Computed values

Q: What does HISS give for a two-dimensional crystal of silicon ditelluride?
A: The VBM depth below vacuum is 5.89 eV.

Task: estimate the r2SCAN result for the (100) facet of Ru-Ir compound Ru3Ir (space group No. 59) (t_film = 8.5 Å).
Answer: average distance from each atom to its closest neighbor 2.597 Å, film thickness measured between the outermost atomic centers 6.333 Å and minimum interatomic distance 2.592 Å

Q: What does rev-vdW-DF2 give for Ti substituting for Hf (site 1 of 2) in Hf4C2SbAs (space group P-6m2) (1 in 16) (remark: doubtful: it includes the strain energy of another functional's geometry)?
A: The substitution energy E_sub is 0.29 eV.

Task: estimate the r2SCAN result for the Sr-Pd-Zn-Ga compound SrPd2ZnGa (space group No. 119).
Answer: electronic density of states near the Fermi level (within about 0.4 eV) 0.415 states/eV per atom

Task: estimate the r2SCAN result for neutral V_Se (site 2 of 4) in Zn7MgS4Se4 (space group No. 1) (cell size N_atoms = 32).
Answer: average outward movement of the atoms coordinating the defect site -0.268 Å and largest displacement magnitude among host-lattice atoms 0.806 Å

Q: What does HSE06 give for Fe_Mn (site 1 of 3) in lithium manganese oxide (Li7Mn5O12) (space group No. 10) (site fraction 1/10) (remark: doubtful: the cells may be in different spin or electronic states, so their differences needn't come from the stated change)?
A: The electronic density of states near the Fermi level (within about 0.4 eV) is 0.032 states/eV per atom and the spin polarization P close to the Fermi level is -20.37 %.

Task: estimate the r2SCAN result for neutral V_S (site 3 of 3) in Cd6S5Se (space group No. 146) (cell size N_atoms = 24).
Answer: computed largest gap near E_F 1.746 eV and computed E_LUMO − E_HOMO 1.746 eV

Q: What does r2SCAN give for neutral V_Nb (next to 1 Ge, 7 Mo and 6 Nb) in niobium molybdenum germanide (Nb6Mo5Ge) (space group No. 12) (vs. pure elements, 24 atoms/cell)?
A: The formation energy is 4.22 eV.

Task: estimate the HSEsol result for the (11-20) facet of Hf-Ni-Cu-Ga compound Hf2NiCu3Ga2 (space group No. 156) (t_film = 6.2 Å).
Answer: electronic density of states near the Fermi level (within about 0.2 eV) 0.548 states/eV per atom

Task: estimate the BEEF-vdW result for a neutral As vacancy (4-fold site) in NaBe4As3 (space group P4/mmm) (64-atom cell).
Answer: computed largest gap near E_F 0.457 eV and computed E_LUMO − E_HOMO 0.000 eV

Task: estimate the MS-B86bl result for neutral Ni_Nb in niobium nickel silicide (Nb2Ni3Si) (space group No. 166) (vs. pure elements, 24 atoms/cell) (remark: doubtful: it includes the strain energy of another functional's geometry).
Answer: formation energy 0.24 eV

Task: estimate the r2SCAN result for Na_Hf (4-fold site) in hafnium germanide (Hf3Ge2) (space group No. 127) (site fraction 1/18).
Answer: electronic density of states near the Fermi level (within about 0.4 eV) 0.537 states/eV per atom

Task: estimate the r²SCAN+D3(BJ) result for Ta_Ag in chalcopyrite silver aluminum sulfide (space group No. 122) (site fraction 1/10) (remark: doubtful: it includes the strain energy of another functional's geometry).
Answer: substitution energy E_sub 3.38 eV

Task: estimate the r2SCAN result for the (11-20) facet of Ti-Co-Al compound Ti2CoAl (space group No. 160) (t_film = 7.1 Å) (remark: doubtful).
Answer: WF 3.44 eV

Q: What does r²SCAN+SOC give for the (0001) surface of Ta2W3 (space group R-3m) (13.9 Å film) (remark: doubtful: it includes the strain energy of another functional's geometry)?
A: The surface energy γ is 4.21 J/m².

Q: What does r2SCAN give for neutral V_Sn (site 1 of 2) in hafnium tin oxide (HfSn3O8) (space group No. 71) (cell size N_atoms = 24)?
A: The computed largest gap near E_F is 1.777 eV and the computed E_LUMO − E_HOMO is 0.000 eV.

Task: estimate the N12-SX result for lanthanum tantalate(001) (space group No. 88) (t_film = 11.5 Å).
Answer: computed direct band gap 6.093 eV

Task: estimate the GAM result for HfTi5N4 (space group P-1).
Answer: electronic density of states near the Fermi level (within about 0.4 eV) 0.546 states/eV per atom

Task: estimate the r²SCAN+rVV10 result for the (001) facet of Mn-Pd compound Mn2Pd3 (space group No. 139) (t_film = 15.5 Å) (remark: not the ground state).
Answer: net magnetic moment μ 1.88 μB per atom

Task: estimate the r2SCAN result for a (010) slab of In2ZnPdPt2Hf3 (~13 Å thick ({10-10} of the parent hexagonal lattice), outermost In replaced by Cd).
Answer: computed energy gap 0.00 eV

Q: What does PBEsol give for Cd_Mg in Mg-Hf-Bi compound MgHfBi (space group No. 139) (with 10% cadmium)?
A: The electronic density of states near the Fermi level (within about 0.4 eV) is 0.445 states/eV per atom.

Q: What does LDA give for neutral Ge_W in WTaGe2Si2 (space group No. 123) (cell size N_atoms = 24)?
A: The electronic density of states near the Fermi level (within about 0.4 eV) is 0.322 states/eV per atom.

Task: estimate the r²SCAN+SOC result for Cs2PdH2 (space group Pnnm) (remark: doubtful: it includes the strain energy of another functional's geometry).
Answer: E_form -0.31 eV per atom

Task: estimate the rVV10 result for ErSCl (space group No. 59).
Answer: computed energy gap 0.27 eV